Calculated properties

HISS run on Sc4Mn4SiGe3 (Pm) (remark: not the ground state; doubtful: it includes the strain energy of another functional's geometry) finished: ΔE_mix vs. Pnma ScMnSi and Pnma ScMnGe = -2.032 meV atom⁻¹